Relaxed structures from a DFT study of these cases:
- the reaction Zr(THF)* + THF(g) → Zr(THF)2* at a top Zr atom (originally bonded to 6 F; already out on the surface, 6.4 Å from its lattice site) on fluorinated monoclinic ZrO2(-111), with 18.0 F per nm²
- the reaction Zr(THF)2* + 4 F* → Zr vacancy + ZrF4(THF)2(g) at a top Zr atom (originally bonded to 6 F; already out on the surface, 6.4 Å from its lattice site) on fluorinated monoclinic ZrO2(-111), with 18.0 F per nm²
- the reaction Zr* + 4 F* → Zr vacancy + ZrF4(g) at a top Zr atom (originally bonded to 6 F; already out on the surface, 6.4 Å from its lattice site) on fluorinated monoclinic ZrO2(-111), with 18.0 F per nm²
- the reaction Zr* + 4 F* + 2 THF(g) → Zr vacancy + ZrF4(THF)2(g) at a top Zr atom (originally bonded to 6 F; already out on the surface, 6.4 Å from its lattice site) on fluorinated monoclinic ZrO2(-111), with 18.0 F per nm²
- a top Zr atom (originally bonded to 6 F; already out on the surface, 6.4 Å from its lattice site) carrying 1 THF on fluorinated monoclinic ZrO2(-111), with 18.0 F per nm²
- a top Zr atom (originally bonded to 6 F; already out on the surface, 6.4 Å from its lattice site) carrying 2 THF on fluorinated monoclinic ZrO2(-111), with 18.0 F per nm²

They can include metastable forms and reference structures, such as a clean host or a free molecule. Learned potentials proposed many of the starting structures, and made any amorphous part.

A slab (C8F48H16O50Zr36), relaxed in r2SCAN+rVV10 with the first 48 atoms held:
158
Lattice="11.9703 0 0 -4.9808 11.1149 0 0 0 30" pbc="T T F"
F 9.416 1.998 6.005
F 3.769 5.708 6.004
F -1.879 9.416 6
F 6.556 1.361 6.582
F 0.907 5.067 6.582
F 7.224 8.771 6.582
F 2.499 2.951 6.812
F 8.819 6.657 6.812
F 3.168 10.36 6.813
F -0.054 2.424 6.918
F 6.268 6.127 6.92
F 0.618 9.832 6.919
F 1.662 0.015 7.116
F 7.983 3.722 7.116
F 2.332 7.427 7.116
F 10.669 0.321 7.457
F 5.018 4.027 7.457
F -0.633 7.733 7.457
Zr 9.733 2.516 7.792
Zr 4.082 6.221 7.793
Zr -1.568 9.925 7.79
O 4.276 0.652 7.855
O -1.375 4.358 7.854
O 4.945 8.062 7.856
Zr 6.382 0.217 8.083
Zr 0.73 3.923 8.081
Zr 7.05 7.628 8.082
Zr 3.832 2.529 8.253
Zr -1.818 6.235 8.253
Zr 4.502 9.94 8.254
F 8.421 0.907 8.529
F 2.77 4.612 8.528
F -2.88 8.319 8.529
Zr 0.496 0.382 8.725
Zr 6.815 4.087 8.724
Zr 1.165 7.793 8.724
F 1.828 2.098 8.913
F 8.149 5.802 8.914
F 2.499 9.507 8.915
O 5.924 2.207 8.965
O 0.273 5.912 8.964
O 6.593 9.617 8.966
O -0.662 2.122 9.224
O 5.658 5.827 9.225
O 0.008 9.533 9.225
O 8.57 3.279 9.473
O 2.92 6.984 9.473
O -2.73 10.69 9.473
O 3.839 2.946 10.209
O -1.817 6.635 10.21
O 4.528 10.403 10.197
O 6.668 0.24 10.537
O 1.002 3.935 10.541
O 7.339 7.632 10.558
O 0.228 0.305 10.831
O 6.551 4.007 10.819
O 0.897 7.702 10.847
Zr 5.551 2.022 11.137
Zr -0.115 5.742 11.166
Zr 6.22 9.434 11.155
O 4.249 0.465 11.307
Zr -0.26 2.358 11.296
Zr 6.036 6.073 11.346
O 4.91 7.872 11.263
Zr 0.391 9.782 11.349
O -1.394 4.143 11.379
Zr 8.612 3.541 11.488
Zr 2.967 7.247 11.514
Zr -2.691 10.96 11.544
O 9.755 1.75 11.614
O 4.068 5.437 11.563
O -1.577 9.146 11.562
Zr 8.459 0.157 11.78
Zr 2.8 3.843 11.806
Zr -2.846 7.572 11.804
O 2.476 9.317 12.037
O 1.752 1.9 12.104
O 8.091 5.559 12.107
O 7.344 2.002 12.331
O 1.671 5.659 12.377
O -3.984 9.395 12.372
O 4.549 2.96 12.699
O -1.163 6.615 12.7
O 5.163 10.309 12.688
F -0.195 2.643 13.427
O 6.04 6.446 13.4
O 0.478 10.113 13.398
O 2.651 0.016 13.637
O 3.26 7.421 13.622
F 8.823 3.71 13.694
O 2.442 3.697 13.946
O -3.257 7.427 13.928
O 8.089 0.02 13.967
Zr 2.167 9.212 14.135
Zr 7.686 5.55 14.197
F 0.79 7.551 14.192
Zr 1.488 1.69 14.272
O 0.184 0.152 14.458
Zr 7.568 2.022 14.648
F 0.049 5.228 14.595
Zr 2.071 5.711 14.564
F 6.253 8.842 14.616
Zr -3.533 9.468 14.647
Zr 4.587 3.335 14.714
O 6.556 3.87 14.655
Zr 5.216 10.858 14.728
O 5.68 1.426 14.76
F 9.756 1.707 14.803
Zr -1.255 6.966 14.781
O -1.484 8.966 14.904
O 4.121 5.333 14.951
F 3.353 1.71 15.243
Zr 4.871 7.183 15.162
Zr -0.626 10.864 15.164
F 3.957 9.207 15.306
F 9.367 5.521 15.469
F 6.714 6.312 15.821
F 1.175 9.784 15.804
F 2.63 7.221 15.911
F -2.725 10.875 16.004
F 1.173 2.438 16.167
F 8.086 8.634 16.348
F 1.815 4.839 16.411
F 7.821 1.945 16.532
F -0.441 6.965 16.532
F 5.406 10.755 16.636
F 4.011 3.423 16.758
F 4.559 0.117 17.036
F 4.96 7.527 17.042
H 0.429 0.421 17.254
Zr 2.2 3.394 17.957
H 1.044 6.452 18.057
H 2.84 8.07 18.182
C 0.471 0.66 18.307
H -2.659 9.727 18.327
O 1.773 1.313 18.537
H -0.305 1.381 18.558
H 4.655 5.815 18.624
F 0.473 3.759 18.684
H 6.898 9.733 18.698
O 2.643 5.384 18.835
H 3.626 0.532 19.034
C 1.652 6.46 18.956
C 2.487 7.704 19.145
C -2.998 10.202 19.248
C -4.489 10.526 19.165
F 3.489 3.014 19.328
C 2.608 0.453 19.396
C 3.922 5.806 19.429
H 1.922 8.496 19.636
H 1.033 6.228 19.826
H 4.541 7.826 19.895
C 3.657 7.195 19.986
H -2.75 9.557 20.091
H 4.193 5.065 20.176
H 7.075 10.73 20.159
H 2.532 0.843 20.413
H 3.375 7.135 21.04

A slab (C8F48H16O50Zr36), relaxed in r2SCAN+rVV10 with the first 48 atoms held:
158
Lattice="11.9703 0 0 -4.9808 11.1149 0 0 0 30" pbc="T T F"
F 9.416 1.998 6.005
F 3.769 5.708 6.004
F -1.879 9.416 6
F 6.556 1.361 6.582
F 0.907 5.067 6.582
F 7.224 8.771 6.582
F 2.499 2.951 6.812
F 8.819 6.657 6.812
F 3.168 10.36 6.813
F -0.054 2.424 6.918
F 6.268 6.127 6.92
F 0.618 9.832 6.919
F 1.662 0.015 7.116
F 7.983 3.722 7.116
F 2.332 7.427 7.116
F 10.669 0.321 7.457
F 5.018 4.027 7.457
F -0.633 7.733 7.457
Zr 9.733 2.516 7.792
Zr 4.082 6.221 7.793
Zr -1.568 9.925 7.79
O 4.276 0.652 7.855
O -1.375 4.358 7.854
O 4.945 8.062 7.856
Zr 6.382 0.217 8.083
Zr 0.73 3.923 8.081
Zr 7.05 7.628 8.082
Zr 3.832 2.529 8.253
Zr -1.818 6.235 8.253
Zr 4.502 9.94 8.254
F 8.421 0.907 8.529
F 2.77 4.612 8.528
F -2.88 8.319 8.529
Zr 0.496 0.382 8.725
Zr 6.815 4.087 8.724
Zr 1.165 7.793 8.724
F 1.828 2.098 8.913
F 8.149 5.802 8.914
F 2.499 9.507 8.915
O 5.924 2.207 8.965
O 0.273 5.912 8.964
O 6.593 9.617 8.966
O -0.662 2.122 9.224
O 5.658 5.827 9.225
O 0.008 9.533 9.225
O 8.57 3.279 9.473
O 2.92 6.984 9.473
O -2.73 10.69 9.473
O 3.84 2.974 10.206
O -1.818 6.654 10.195
O 4.535 10.39 10.203
O 6.667 0.258 10.53
O 0.976 3.882 10.504
O 7.361 7.641 10.559
O 0.24 0.308 10.829
O 6.556 3.997 10.825
O 0.876 7.727 10.825
Zr 5.533 2.024 11.121
Zr -0.075 5.724 11.119
O 4.934 7.86 11.226
Zr 6.224 9.427 11.162
O 4.23 0.462 11.254
Zr -0.281 2.349 11.283
Zr 0.389 9.783 11.332
O -1.399 4.145 11.376
Zr 6.04 6.073 11.358
Zr 8.614 3.558 11.486
Zr 2.955 7.239 11.549
Zr -2.69 10.963 11.545
O 9.72 1.755 11.588
O 4.123 5.421 11.632
O -1.573 9.155 11.6
Zr 8.464 0.136 11.763
Zr 2.778 3.894 11.812
Zr -2.865 7.582 11.781
O 2.426 9.332 12.023
O 1.733 1.907 12.147
O 8.089 5.571 12.122
O 1.703 5.671 12.149
O 7.337 1.988 12.366
O -3.974 9.415 12.398
O 4.482 2.848 12.695
O -1.189 6.589 12.653
O 5.222 10.339 12.707
F -0.304 2.511 13.409
O 6.038 6.463 13.445
O 0.483 10.253 13.399
O 3.464 7.639 13.569
O 2.717 0.038 13.693
F 8.898 3.701 13.718
O 8.132 0.014 13.895
O -3.216 7.436 13.912
F 0.779 7.663 13.93
O 2.462 3.731 13.956
Zr 2.194 9.183 14.133
Zr 1.473 1.757 14.247
O 6.507 3.868 14.224
Zr 7.694 5.555 14.223
F 0.124 5.114 14.283
Zr 7.62 2.006 14.511
O 0.255 0.139 14.567
Zr 4.604 3.352 14.648
Zr -1.126 6.938 14.609
F 6.247 8.841 14.708
Zr -3.5 9.439 14.709
Zr 5.249 10.815 14.767
O 5.736 1.458 14.891
O -1.402 8.902 14.934
F 9.709 1.682 14.987
Zr 4.761 7.089 15.119
Zr -0.622 10.858 15.058
O 3.981 5.217 15.248
F 3.301 1.807 15.396
F -2.496 5.576 15.446
F 3.894 9.263 15.419
Zr 1.812 5.164 15.49
F 0.922 3.017 15.772
F 2.48 7.131 15.777
F 1.065 9.7 15.803
F 6.656 6.161 15.854
F -2.521 10.748 16.115
F 0.09 6.434 16.238
F 7.6 3.061 16.349
F 7.733 0.684 16.372
F -3.805 8.524 16.362
F 5.571 10.762 16.675
F 5.09 3.153 16.783
F 4.829 7.509 16.993
F 4.824 0.421 17.062
H 9.942 3.737 17.077
F 2.042 4.725 17.31
H 2.93 9.737 17.432
Zr 6.374 1.723 17.569
H 9.586 1.403 17.669
C 10.159 3.482 18.114
H -0.73 3.493 18.251
H 7.354 4.324 18.413
H 0.609 8.536 18.445
C 9.56 2.141 18.465
C 2.937 9.975 18.488
H 9.417 5.455 18.729
H 3.881 10.449 18.747
O 1.857 10.963 18.724
O 8.151 2.426 18.773
H 2.937 7.859 18.877
C 8.018 3.848 19.14
C 9.427 4.422 19.075
F 5.563 2.18 19.237
H -0.136 10.721 19.243
C 2.569 8.776 19.337
H 9.999 1.717 19.372
C 1.045 8.868 19.391
C 0.832 10.353 19.574
H 7.556 3.881 20.124
H 9.892 4.393 20.063
H 0.606 8.288 20.202
H 2.991 8.86 20.341
H 1.019 10.68 20.6

A slab (C8F48H16O50Zr36), relaxed in r2SCAN+rVV10 with the first 48 atoms held:
158
Lattice="11.9703 0 0 -4.9808 11.1149 0 0 0 30" pbc="T T F"
F 9.416 1.998 6.005
F 3.769 5.708 6.004
F -1.879 9.416 6
F 6.556 1.361 6.582
F 0.907 5.067 6.582
F 7.224 8.771 6.582
F 2.499 2.951 6.812
F 8.819 6.657 6.812
F 3.168 10.36 6.813
F -0.054 2.424 6.918
F 6.268 6.127 6.92
F 0.618 9.832 6.919
F 1.662 0.015 7.116
F 7.983 3.722 7.116
F 2.332 7.427 7.116
F 10.669 0.321 7.457
F 5.018 4.027 7.457
F -0.633 7.733 7.457
Zr 9.733 2.516 7.792
Zr 4.082 6.221 7.793
Zr -1.568 9.925 7.79
O 4.276 0.652 7.855
O -1.375 4.358 7.854
O 4.945 8.062 7.856
Zr 6.382 0.217 8.083
Zr 0.73 3.923 8.081
Zr 7.05 7.628 8.082
Zr 3.832 2.529 8.253
Zr -1.818 6.235 8.253
Zr 4.502 9.94 8.254
F 8.421 0.907 8.529
F 2.77 4.612 8.528
F -2.88 8.319 8.529
Zr 0.496 0.382 8.725
Zr 6.815 4.087 8.724
Zr 1.165 7.793 8.724
F 1.828 2.098 8.913
F 8.149 5.802 8.914
F 2.499 9.507 8.915
O 5.924 2.207 8.965
O 0.273 5.912 8.964
O 6.593 9.617 8.966
O -0.662 2.122 9.224
O 5.658 5.827 9.225
O 0.008 9.533 9.225
O 8.57 3.279 9.473
O 2.92 6.984 9.473
O -2.73 10.69 9.473
O 3.826 2.967 10.218
O -1.801 6.639 10.203
O 4.53 10.403 10.193
O 6.643 0.248 10.513
O 1.01 3.914 10.542
O 7.342 7.649 10.514
O 0.227 0.297 10.829
O 6.549 4.01 10.834
O 0.893 7.707 10.84
Zr 5.513 2.052 11.15
Zr -0.059 5.715 11.144
Zr 6.215 9.42 11.119
O 4.92 7.87 11.234
O 4.237 0.459 11.306
Zr -0.263 2.354 11.294
Zr 6.031 6.066 11.319
Zr 0.381 9.783 11.338
O -1.377 4.149 11.371
Zr 8.62 3.566 11.548
Zr 2.952 7.229 11.533
Zr -2.688 10.972 11.53
O 9.736 1.742 11.611
O 4.085 5.435 11.575
O -1.583 9.143 11.57
Zr 8.422 0.177 11.73
Zr -2.861 7.559 11.746
Zr 2.798 3.861 11.875
O 2.438 9.352 12.018
O 1.762 1.888 12.119
O 8.084 5.615 12.065
O 7.301 1.977 12.32
O 1.698 5.669 12.321
O -3.985 9.374 12.353
O 4.503 2.911 12.747
O -1.153 6.636 12.676
O 5.154 10.31 12.681
F -0.265 2.518 13.396
O 6.017 6.387 13.396
O 0.454 10.104 13.425
O 3.445 7.63 13.569
O 8.79 3.72 13.689
O -2.297 11.023 13.66
O 8.125 0.084 13.931
O -3.235 7.413 13.9
O 2.366 3.691 14.042
F 0.892 7.513 14.097
Zr 2.205 9.25 14.118
Zr 7.731 5.456 14.172
O 0.204 0.05 14.318
Zr 1.474 1.684 14.294
F -0.029 5.044 14.346
Zr 7.757 2.159 14.516
F 6.273 8.788 14.494
Zr -3.523 9.437 14.52
O 6.483 3.834 14.562
Zr -1.187 6.9 14.65
Zr 5.263 10.806 14.628
F 5.71 1.345 14.716
Zr 4.524 3.409 14.833
F 9.823 1.616 15.044
O 4.003 5.347 15.024
Zr 4.853 7.15 14.981
O -1.481 8.859 15.048
Zr 1.844 5.556 15.053
Zr -0.675 10.753 15.172
F 3.364 1.683 15.291
F 3.959 9.321 15.368
F 9.408 5.626 15.54
F 6.67 6.214 15.8
F 1.175 9.761 15.798
F 0.7 2.292 15.937
F 2.731 7.253 15.923
F -2.81 10.789 15.996
F 0.136 6.565 16.193
F 7.698 2.092 16.431
F 7.926 8.594 16.365
F 5.899 10.381 16.599
F 4.801 3.258 16.738
F 1.905 4.602 16.674
F 5.239 7.919 16.881
F 4.522 0.056 17.022
H -0.57 1.357 17.592
H 7.073 4.154 17.775
H 2.187 1.944 17.876
H 4.97 5.78 17.876
H 8.418 6.165 17.938
Zr 6.689 8.959 18.088
H -2.45 10.728 18.412
C -0.341 1.094 18.62
O -4.507 10.981 18.589
O 6.594 6.793 18.716
C 7.231 4.519 18.79
C 7.784 5.93 18.792
C 1.95 1.669 18.904
H 0.322 3.134 18.897
C 5.387 5.973 18.865
C 1.846 0.17 19.042
F -3.645 8.615 19.032
H 10.717 0.856 19.167
C 0.544 2.137 19.277
H 7.898 3.825 19.301
H 5.203 3.864 19.282
F 5.302 9.304 19.352
C 5.883 4.689 19.489
H 4.683 6.554 19.459
H 2.723 2.075 19.556
H 8.304 6.187 19.714
H -3.056 10.947 20.077
H 0.412 2.132 20.362
H 6.008 4.802 20.569

A slab (C8F48H16O50Zr36), relaxed in r2SCAN+rVV10 with the first 48 atoms held:
158
Lattice="11.9703 0 0 -4.9808 11.1149 0 0 0 30" pbc="T T F"
F 9.416 1.998 6.005
F 3.769 5.708 6.004
F -1.879 9.416 6
F 6.556 1.361 6.582
F 0.907 5.067 6.582
F 7.224 8.771 6.582
F 2.499 2.951 6.812
F 8.819 6.657 6.812
F 3.168 10.36 6.813
F -0.054 2.424 6.918
F 6.268 6.127 6.92
F 0.618 9.832 6.919
F 1.662 0.015 7.116
F 7.983 3.722 7.116
F 2.332 7.427 7.116
F 10.669 0.321 7.457
F 5.018 4.027 7.457
F -0.633 7.733 7.457
Zr 9.733 2.516 7.792
Zr 4.082 6.221 7.793
Zr -1.568 9.925 7.79
O 4.276 0.652 7.855
O -1.375 4.358 7.854
O 4.945 8.062 7.856
Zr 6.382 0.217 8.083
Zr 0.73 3.923 8.081
Zr 7.05 7.628 8.082
Zr 3.832 2.529 8.253
Zr -1.818 6.235 8.253
Zr 4.502 9.94 8.254
F 8.421 0.907 8.529
F 2.77 4.612 8.528
F -2.88 8.319 8.529
Zr 0.496 0.382 8.725
Zr 6.815 4.087 8.724
Zr 1.165 7.793 8.724
F 1.828 2.098 8.913
F 8.149 5.802 8.914
F 2.499 9.507 8.915
O 5.924 2.207 8.965
O 0.273 5.912 8.964
O 6.593 9.617 8.966
O -0.662 2.122 9.224
O 5.658 5.827 9.225
O 0.008 9.533 9.225
O 8.57 3.279 9.473
O 2.92 6.984 9.473
O -2.73 10.69 9.473
O 3.848 2.963 10.201
O -1.807 6.661 10.205
O 4.528 10.409 10.201
O 6.68 0.236 10.542
O 1.006 3.951 10.54
O 7.343 7.636 10.558
O 0.221 0.301 10.831
O 6.556 4.006 10.817
O 0.899 7.705 10.844
Zr 5.555 2.016 11.127
Zr -0.124 5.741 11.164
O 4.909 7.871 11.233
Zr 6.228 9.441 11.156
O 4.253 0.464 11.267
Zr -0.253 2.351 11.302
O -1.405 4.138 11.311
Zr 6.036 6.069 11.315
Zr 0.398 9.785 11.377
Zr 8.624 3.531 11.484
Zr 2.966 7.268 11.5
O 4.075 5.452 11.58
O -1.557 9.152 11.615
Zr -2.687 10.999 11.564
O 9.759 1.736 11.653
Zr 8.453 0.133 11.794
Zr 2.79 3.834 11.797
Zr -2.836 7.583 11.795
O 1.749 1.92 12.071
O 8.097 5.558 12.102
O 2.465 9.315 12.075
O 7.344 1.993 12.345
O 1.675 5.674 12.383
O -3.961 9.413 12.361
O 4.535 2.933 12.675
O -1.206 6.535 12.709
O 5.123 10.244 12.697
F -0.182 2.764 13.378
O 6.113 6.54 13.366
O 0.51 10.207 13.417
O 3.288 7.459 13.63
O 2.724 0.12 13.655
F 8.888 3.719 13.693
O 2.432 3.713 13.943
O -3.227 7.47 13.923
F 0.706 7.636 13.941
O 8.102 0.025 14.023
O 0.156 0.176 14.211
Zr 7.762 5.559 14.176
Zr 2.133 9.23 14.217
Zr 1.45 1.759 14.354
O 6.565 3.921 14.474
Zr 2.095 5.775 14.507
Zr 7.57 2.058 14.612
F 6.312 8.869 14.613
Zr -3.53 9.548 14.623
Zr 4.577 3.376 14.67
O 4.143 5.391 14.687
Zr 5.251 10.886 14.71
O 5.663 1.5 14.807
F 0.12 5.351 14.811
Zr -1.25 7.083 14.776
F 9.746 1.718 14.861
O -1.488 9.077 14.898
Zr 4.958 7.191 14.953
Zr -0.658 10.981 15.174
F 4.027 9.154 15.36
F 3.304 1.909 15.477
F 9.401 5.561 15.462
F 6.733 6.363 15.796
F 2.201 7.436 15.779
F 1.166 9.932 15.838
F -2.936 11.065 15.94
F 0.667 2.455 15.957
F -3.807 8.637 16.307
F 7.819 2.28 16.498
F 2.342 4.961 16.489
F -0.611 7.132 16.589
F 5.677 10.708 16.573
F 4.724 3.83 16.723
F 4.463 6.736 16.876
F 4.387 0.066 17.063
H -0.281 4.432 17.056
H 7.141 4.135 17.779
H 1.643 2.66 18.109
C -0.494 4.572 18.114
H 0.892 6.277 18.123
H -1.492 4.998 18.209
Zr 3.681 5.061 18.171
H 8.372 6.484 18.219
H -0.712 2.4 18.332
H 6.168 7.413 18.354
C 6.812 4.332 18.799
O 5.807 5.4 18.751
C 0.552 5.457 18.75
C -0.302 3.256 18.866
C 1.208 3.155 18.978
O 1.682 4.555 18.988
C 6.426 6.682 19.116
H 6.323 3.448 19.201
C 7.909 6.377 19.203
F 3.998 3.518 19.252
F 3.409 6.584 19.288
H 8.861 4.406 19.48
C 7.914 4.916 19.651
H 0.244 5.847 19.724
H 1.576 2.692 19.89
H -0.756 3.306 19.86
H 8.416 7.05 19.893
H 5.994 6.979 20.073
H 7.662 4.836 20.711

A slab (C8F48H16O50Zr36), relaxed in r2SCAN+rVV10 with the first 48 atoms held:
158
Lattice="11.9703 0 0 -4.9808 11.1149 0 0 0 30" pbc="T T F"
F 9.416 1.998 6.005
F 3.769 5.708 6.004
F -1.879 9.416 6
F 6.556 1.361 6.582
F 0.907 5.067 6.582
F 7.224 8.771 6.582
F 2.499 2.951 6.812
F 8.819 6.657 6.812
F 3.168 10.36 6.813
F -0.054 2.424 6.918
F 6.268 6.127 6.92
F 0.618 9.832 6.919
F 1.662 0.015 7.116
F 7.983 3.722 7.116
F 2.332 7.427 7.116
F 10.669 0.321 7.457
F 5.018 4.027 7.457
F -0.633 7.733 7.457
Zr 9.733 2.516 7.792
Zr 4.082 6.221 7.793
Zr -1.568 9.925 7.79
O 4.276 0.652 7.855
O -1.375 4.358 7.854
O 4.945 8.062 7.856
Zr 6.382 0.217 8.083
Zr 0.73 3.923 8.081
Zr 7.05 7.628 8.082
Zr 3.832 2.529 8.253
Zr -1.818 6.235 8.253
Zr 4.502 9.94 8.254
F 8.421 0.907 8.529
F 2.77 4.612 8.528
F -2.88 8.319 8.529
Zr 0.496 0.382 8.725
Zr 6.815 4.087 8.724
Zr 1.165 7.793 8.724
F 1.828 2.098 8.913
F 8.149 5.802 8.914
F 2.499 9.507 8.915
O 5.924 2.207 8.965
O 0.273 5.912 8.964
O 6.593 9.617 8.966
O -0.662 2.122 9.224
O 5.658 5.827 9.225
O 0.008 9.533 9.225
O 8.57 3.279 9.473
O 2.92 6.984 9.473
O -2.73 10.69 9.473
O 3.841 2.95 10.208
O -1.814 6.638 10.207
O 4.528 10.407 10.199
O 6.672 0.242 10.54
O 1.003 3.939 10.541
O 7.338 7.633 10.554
O 0.225 0.303 10.831
O 6.55 4.005 10.82
O 0.899 7.706 10.847
Zr 5.551 2.02 11.133
Zr -0.112 5.744 11.165
Zr 6.22 9.435 11.158
O 4.251 0.463 11.299
Zr -0.264 2.357 11.29
Zr 6.036 6.076 11.345
O 4.909 7.872 11.254
O -1.397 4.144 11.366
Zr 0.397 9.782 11.356
Zr 8.611 3.543 11.487
Zr 2.967 7.254 11.52
Zr -2.688 10.952 11.539
O 9.752 1.75 11.623
O 4.069 5.439 11.568
O -1.569 9.143 11.564
Zr 8.461 0.151 11.787
Zr 2.796 3.853 11.802
Zr -2.847 7.572 11.797
O 2.478 9.32 12.049
O 1.754 1.9 12.087
O 8.091 5.559 12.1
O 7.34 2.002 12.342
O 1.671 5.667 12.381
O -3.979 9.39 12.366
O 4.54 2.95 12.697
O -1.163 6.606 12.698
O 5.156 10.296 12.696
F -0.202 2.654 13.409
O 6.046 6.464 13.398
O 0.495 10.131 13.403
O 2.676 0.017 13.627
O 3.272 7.436 13.627
F 8.825 3.716 13.698
O 2.443 3.706 13.938
O -3.25 7.427 13.913
O 8.094 0.03 13.985
Zr 1.488 1.679 14.225
Zr 7.681 5.562 14.19
F 0.786 7.56 14.169
Zr 2.179 9.213 14.16
O 0.187 0.146 14.365
Zr 7.555 2.036 14.631
O 6.537 3.88 14.617
F 0.05 5.23 14.615
Zr 2.068 5.725 14.582
Zr 4.567 3.346 14.696
F 6.267 8.847 14.658
Zr -3.537 9.467 14.659
Zr 5.234 10.876 14.737
O 5.672 1.443 14.785
F 9.742 1.721 14.844
Zr -1.255 6.981 14.768
O 4.117 5.343 14.945
O -1.475 8.977 14.887
Zr -0.636 10.868 15.15
Zr 4.87 7.192 15.193
F 3.326 1.718 15.256
F 3.978 9.238 15.347
F 9.367 5.528 15.475
F 6.715 6.304 15.824
F 1.168 9.8 15.81
F 2.602 7.273 15.889
F -2.77 10.887 15.999
F 1.059 2.476 16.056
F -3.788 8.534 16.32
F 1.854 4.875 16.448
F 7.8 2.1 16.539
F -0.438 6.968 16.519
F 5.579 10.822 16.619
F 3.928 3.445 16.747
H -1.339 3.596 16.726
F 4.54 0.124 17.027
F 4.912 7.438 17.07
H -0.993 2.231 17.828
C -1.174 3.302 17.765
Zr 2.108 3.246 17.863
H -2.1 5.886 18.029
H 5.639 2.312 18.16
H 8.73 3.728 18.24
O 0.041 3.979 18.228
F 1.254 1.674 18.545
H 0.22 6.022 18.555
C 9.719 3.828 18.686
O 3.724 2.119 18.935
C -1.82 5.281 18.891
H 3.101 0.142 19.023
C -0.31 5.182 18.996
C 5.1 2.596 19.066
H 5.059 3.68 19.16
F 2.463 4.541 19.213
H 0.478 11.03 19.364
H 9.734 3.278 19.631
C 3.56 0.865 19.69
H -2.254 5.734 19.782
H 0.035 5.011 20.017
C 4.962 0.503 20.137
H 6.722 1.813 20.265
C 5.634 1.868 20.278
H 2.892 1.083 20.524
H -0.031 11.047 21.065
H 5.317 2.367 21.197
